Calculated properties

| Compound | Space group | Case | Functional | Result |
|---|---|---|---|---|
| SnO2 | - | sheet | LDA | E_vac − E_VBM 8.65 eV |
| MnFe2 | Fmmm | (001) surface, 11.9 Å film | PET-OMat-S (machine-learned potential) | surface formation energy 2.49 J/m2 |
| Al₂RhRu(1 1 0) | P4/mmm | 6.3 Å thick film | r2SCAN | work function 4.74 eV |
| GaIn₅Se₄Te₂ | Cm | atomically thin sheet, 1-layer-thick film | HSE06@PBE | theoretical minimum direct energy gap 1.743 eV |